## ordered NiAl0.5In2.5 (P2/m)
DFT (PBE) results
theoretical density: 7.233 g/cm3
average distance from each atom to its closest neighbor: 2.760 Å
a: 5.746 Å
unit-cell edge length b: 3.329 Å
lattice constant c: 8.840 Å
angle between the a and c axes of the conventional cell: 102.8 deg

## BaSrPt10 (P6/mmm)
DFT (PBE) results
theoretical density: 15.51 g/cm3
average distance from each atom to its closest neighbor: 2.790 Å
a: 5.540 Å
lattice constant c: 8.764 Å
mean interatomic distance between barium and its 18 nearest neighbouring atoms: 3.425 Å
mean interatomic distance between strontium and its 18 nearest neighbouring atoms: 3.417 Å

## ordered Hf0.75Zr0.25O2 (I-42m)
DFT (PBEsol) results
theoretical density: 9.543 g/cm3
average distance from each atom to its closest neighbor: 2.069 Å
a: 5.048 Å
lattice constant c: 10.30 Å
mean interatomic distance between hafnium and its 4 nearest neighbouring atoms: 2.068 Å
mean interatomic distance between zirconium and its 4 nearest neighbouring atoms: 2.070 Å

## Cd2Li4PdSn (P4/mmm)
DFT (PBEsol) results
theoretical density: 6.102 g/cm3
average distance from each atom to its closest neighbor: 2.734 Å
mean interatomic distance between palladium and its 8 nearest neighbouring atoms: 2.704 Å
mean interatomic distance between tin and its 8 nearest neighbouring atoms: 2.827 Å

## Cl3GeI3In2 (R3m)
DFT (PBE) results
theoretical density: 3.982 g/cm3
average distance from each atom to its closest neighbor: 2.688 Å
a: 7.866 Å
mean interatomic distance between indium and its 12 nearest neighbouring atoms: 3.881 Å

## ordered Mg0.5Cd0.5Cu2SiSe4 (Pm)
DFT (PBEsol) results
theoretical density: 5.131 g/cm3
average distance from each atom to its closest neighbor: 2.361 Å
a: 6.503 Å
unit-cell edge length b: 7.956 Å
lattice constant c: 6.747 Å
angle between the a and c axes of the conventional cell: 90.00 deg

## ordered CuHf0.5Zr1.5 (Cm)
DFT (PBEsol) results
theoretical density: 8.602 g/cm3
average distance from each atom to its closest neighbor: 2.630 Å
a: 10.41 Å
unit-cell edge length b: 3.200 Å
lattice constant c: 8.054 Å
angle between the a and c axes of the conventional cell: 123.6 deg

## C3NNb2Ti2 (I4/mmm)
DFT (PBEsol) results
theoretical density: 6.656 g/cm3
average distance from each atom to its closest neighbor: 2.165 Å
a: 4.356 Å
lattice constant c: 8.721 Å
mean interatomic distance between nitrogen and its 6 nearest neighbouring atoms: 2.191 Å
mean interatomic distance between carbon and its 6 nearest neighbouring atoms: 2.175 Å

## Cs3SnPb2I9 (P-3m1)
DFT (r2SCAN) results
theoretical density: 4.594 g/cm3
average distance from each atom to its closest neighbor: 3.397 Å
a: 8.908 Å
lattice constant c: 10.91 Å
mean interatomic distance between tin and its 6 nearest neighbouring atoms: 3.111 Å
mean interatomic distance between lead and its 6 nearest neighbouring atoms: 3.169 Å

## AlAs3Ga5NP2 (Cm)
DFT (r2SCAN) results
theoretical density: 4.792 g/cm3
average distance from each atom to its closest neighbor: 2.250 Å
a: 14.20 Å
unit-cell edge length b: 3.790 Å
lattice constant c: 9.054 Å
angle between the a and c axes of the conventional cell: 105.9 deg

## ordered Sn0.875Si0.125 (P-43m)
DFT (PBEsol) results
theoretical density: 5.434 g/cm3
average distance from each atom to its closest neighbor: 2.711 Å
a: 6.403 Å
mean interatomic distance between silicon and its 4 nearest neighbouring atoms: 2.648 Å
mean interatomic distance between tin and its 4 nearest neighbouring atoms: 2.792 Å

## Cr2MoN6Ti3 (P-6)
DFT (PBEsol) results
theoretical density: 6.135 g/cm3
average distance from each atom to its closest neighbor: 1.973 Å
a: 4.959 Å
lattice constant c: 5.434 Å
mean interatomic distance between molybdenum and its 6 nearest neighbouring atoms: 2.043 Å
mean interatomic distance between chromium and its 6 nearest neighbouring atoms: 2.047 Å

## ordered Ta0.25Nb0.75Cr2 (P3m1)
DFT (PBEsol) results
theoretical density: 8.965 g/cm3
average distance from each atom to its closest neighbor: 2.538 Å
a: 4.843 Å
lattice constant c: 7.986 Å
mean interatomic distance between tantalum and its 16 nearest neighbouring atoms: 2.877 Å
mean interatomic distance between niobium and its 16 nearest neighbouring atoms: 2.878 Å

## ordered AlP0.6Sb0.4 (C2)
DFT (PBE) results
theoretical density: 3.243 g/cm3
average distance from each atom to its closest neighbor: 2.451 Å
a: 12.88 Å
unit-cell edge length b: 5.786 Å
lattice constant c: 9.118 Å
angle between the a and c axes of the conventional cell: 134.7 deg